DFT results

Crystal & Case & Theory & Remark & Result \\
\hline
gas-phase reaction Ru(C2H5)Cp(CO)2 + SiF(OSiH3)3 → RuCpF(CO)2 + Si(OSiH3)3(CH2CH3) & second reactant: a molecular model of a fluoride; surface modeled: silica & ωB97M-V//ωB97X-D3(BJ) & - & Eckart tunneling coefficient of the highest-lying transition state at 100 °C 1; Eckart tunneling coefficient of the highest-lying transition state at 200 °C 1; Eckart tunneling coefficient of the highest-lying transition state at 300 °C 1; Eckart tunneling coefficient of the highest-lying transition state at 400 °C 1 \\
gaseous bis(1-dimethylamino-2-methyl-2-propoxo)nickel (Ni(dmamp)2) & C atom (bonded to 3 H and C; one of 4 alike), isolated gas-phase molecule & r2SCAN+rVV10 & - & C–H bond length 1.09 Å; internuclear distance of the carbon-carbon bond 1.53 Å \\
hydroxylated monoclinic ZrO2(001), with 7.5 bridging OH per nm² & reaction O-H* + HfCp(NMe2)3 → O-Hf(C5H5)(NMe2)2* + HNMe2 (first ligand exchange), periodic cell with a 1.07 nm² cross section & rev-vdW-DF2//r2SCAN+rVV10 & not checked against measurements & ΔE_rxn (separated reactants → separated products) -1.53 eV; net energy change from isolated reactants to isolated products at the most favorable site examined -1.94 eV; energy of reaction with all products still adsorbed, relative to the isolated reactants -1.35 eV \\
amorphous SiO2 with 4.1 Si-CH3 per nm² & band of the symmetric C-H stretch of CH3 bonded to Si (6 modes per cell), 1.5 nm² cell & PBEsol & one small patch, and a learned potential made the glass & mean length of the bonds involved in the stretch 1.102 Å \\